Task: estimate the MACE-MPA-0+D3(BJ) (machine-learned potential) result for wurtzite AlAs in P6$_{3}$mc.
Answer: elastic constant C44 27.53 GPa

Q: What does MACE-MPA-0 (machine-learned potential) give for HgZnSeS in R3m (1 + 1 superlattice)?
A: The elastic constant C44 is 15.21 GPa, the highest zone-centre vibration of the computed cell is 247.2 cm⁻¹, the Poisson's ratio (Hill average) is 0.340, the longitudinal speed of sound in a polycrystal is 3.410 km/s, the transverse speed of sound in a polycrystal is 1.679 km/s and the elastic Debye temperature is 191.6 K.